HSE06 hybrid DFT predicts that Al substituting for Cd (site 3 of 6) in Cd6ZnSTe6 (space group P1) (1 in 12) has a computed largest spacing between adjacent energy levels near the Fermi level of 1.384 eV and a computed energy of the lowest unoccupied state relative to the highest occupied state of 0.000 eV. DFT (PBEsol) gives K6AsBi (space group P-6m2) a C44 of 4.49 GPa, a Poisson's ratio (Voigt–Reuss–Hill average) of 0.298, a longitudinal acoustic velocity (polycrystalline average) of 2.782 km/s, a transverse sound velocity v_t of the polycrystalline aggregate of 1.492 km/s and an elastic Debye temperature θ_D of 144.6 K. HSE06 hybrid DFT predicts that a (100) slab of GaPd2LaGe (space group P4/nmm, No. 129) (film thickness 4.3 Å) has a computed bandgap energy of 0.00 eV. DFT (PBEsol) predicts that a Ce atom occupying a Nb lattice site (12-fold site) in Nb5Se4 (space group I4/m, No. 87) (substitution level 1/15) has a substitution energy of 1.13 eV. MS0 gives a film with its surfaces parallel to the (10-10) planes of Ti2WO6 (with a thickness of about 13 Å, orientation given in the ordered crystal's own axes) (remark: doubtful) a work function of 3.23 eV. r2SCAN+D4 predicts that a (10-10) slab of TeO3 (tellurium trioxide) (space group R-3c, No. 167) (film thickness 7.2 Å) has a valence band maximum below the vacuum level of 8.52 eV. HSE06 hybrid DFT gives a (001) slab of Al8Rh (space group I4/mmm, No. 139) (film thickness 7.9 Å) (remark: doubtful: it includes the strain energy of another functional's geometry) an E_surf of 1.12 J/m^2. optB86b-vdW gives Pd9TiMg2 (space group P4/mmm, No. 123) a density of states within about 0.4 eV of the Fermi energy of 0.842 states/eV per atom. r2SCAN meta-GGA predicts that Ga substituting for Mg in wurtzite MgSe (space group P63mc) (1 in 24) has a total spin magnetic moment of the cell of 1 μB and a maximum spin magnetic moment on a single atom of 0.269 μB. r2SCAN meta-GGA gives a neutral Ga-on-Al antisite in Sr5Ga2Al3Sn (space group P-6m2) (33-atom cell) a density of states within about 0.4 eV of the Fermi energy of 0.327 states/eV per atom. PET-OMAD-S (machine-learned potential) gives a neutral vacancy on the In sublattice (site 2 of 4) in ordered InP0.5As0.5 (space group Cc, No. 9) (32-atom supercell, elemental reference states) a formation energy E_f of 3.84 eV. HSEsol gives a (100) slab of Pt3Ir (space group P4/nmm, No. 129) (film thickness 6.9 Å) (remark: doubtful: it includes the strain energy of another functional's geometry) an E_surf of 2.54 J/m^2. PET-MAD-S 1.6 (machine-learned potential) predicts that LaCd3MgSr3 (space group I4/mmm, No. 139) has a bulk modulus of 29 GPa. HSE06 hybrid DFT predicts that a neutral vacancy on the Ta sublattice in Ta2MgN4 (space group Cmcm, No. 63) (42 atoms/cell) has a computed largest spacing between adjacent energy levels near the Fermi level of 0.390 eV, a computed energy of the lowest unoccupied state relative to the highest occupied state of 0.000 eV and a maximum spin magnetic moment on a single atom of 1.370 μB. r2SCAN meta-GGA predicts that Ti2MoWGe4Si4 (space group C222) has a transverse sound velocity v_t of the polycrystalline aggregate of 3.873 km/s and an elastic Debye temperature θ_D of 521.8 K. PBEsol+D3(BJ) predicts that a neutral vacancy on the Se sublattice in ordered In0.5Ga0.5Se0.25Te0.75 (space group P3m1, No. 156) (32 atoms/cell) has a computed energy of the lowest unoccupied state relative to the highest occupied state of 0.068 eV. HSE06+D3(BJ) gives a Si atom occupying a Se lattice site (site 4 of 4) in NbSe2 (niobium diselenide) (space group P-6m2, No. 187) (substitution level 1/24) a substitution energy of 3.03 eV. r2SCAN meta-GGA gives an Ag atom occupying a Pt lattice site in CuPt2Y (space group P4/mmm, No. 123) (substitution level 1/16) an a-axis length of 4.125 Å, a unit cell dimension c of 3.955 Å, an average distance from the dopant site to its 12 nearest neighbors of 2.907 Å and a relative change in volume per atom of 0.826 %. r2SCAN meta-GGA gives CaB2S4 (space group Cccm, No. 66) an a-axis length of 5.177 Å, a lattice parameter b of 9.857 Å and a unit cell dimension c of 9.886 Å. HSE06 hybrid DFT gives CuZn3Mg2Sr2Si4 (space group Cm, No. 8) a density of states within about 0.4 eV of the Fermi energy of 0.231 states/eV per atom and an energy of mixing ΔE_mix (reference states: SrMgZn2Si2 and SrMgCu2Si2, both in space group P-3m1) of 0.484 meV/atom. MGGAC predicts that NiPdCo3 (space group R3m, No. 160) has a magnetic moment per atom of 1.31 μ_B/atom. r2SCAN+SOC gives a Sc atom occupying a Nb lattice site (site 2 of 2) in Nb2C (diniobium carbide) (space group Pnma, No. 62) (substitution level 1/16) a density of states within about 0.4 eV of the Fermi energy of 0.499 states/eV per atom. r2SCAN meta-GGA predicts that neutral P on the In site (site 2 of 3) in ordered In0.875Ga0.125P (space group Fmm2, No. 42) (32-atom supercell, elemental reference states) has a formation energy E_f of 2.76 eV. r2SCAN meta-GGA gives the (100) surface of SrGaAlSe4 (space group P4/nbm) (15.3 Å film) an E_surf of 0.26 J/m^2. HSE06 hybrid DFT predicts that N substituting for O in Ba2IrO4 (space group P4/mmm) (1 in 16) (remark: not the ground state) has an a-axis length of 6.085 Å, a unit cell dimension c of 3.636 Å, a mean distance between the dopant and the closest atom of 1.685 Å and a relative change in volume per atom of 0.269 %. r2SCAN meta-GGA predicts that a (110) slab of Ru2Ti3 (space group P4/mmm, No. 123) (film thickness 8.6 Å) has a work function of 4.41 eV. HSE06 hybrid DFT predicts that CoRh2Fe (space group I-4m2, No. 119) (remark: doubtful: it includes the strain energy of another functional's geometry) has an E_form of -0.20 eV per atom. PBEsol+U predicts that NpOSe (space group P4/nmm) has a magnetic moment per atom of 1.07 μ_B/atom. r2SCAN meta-GGA predicts that a (11-20) slab of CuCs5Sb2 (space group R-3m, No. 166) (film thickness 9.5 Å) has a valence band maximum below the vacuum level of 2.08 eV. r2SCAN meta-GGA predicts that a (100) slab of CoNbGe (space group Pnma, No. 62) (film thickness 9.4 Å) has a computed bandgap energy of 0.00 eV. DFT (PBEsol) gives the (110) surface of AmP (space group Fm-3m) (8.0 Å film) (remark: doubtful) a density of states within about 0.2 eV of the Fermi energy of 1.348 states/eV per atom. PBEsol+DMFT gives a (110) slab of Ga2Co4Ca3 (space group C2/m, No. 12) (film thickness 7.6 Å) a largest screened d-shell local moment in the paramagnetic phase of 1.254 μB, a max. instantaneous d moment of 1.651 μB and a quasiparticle mass renormalisation of 2.925.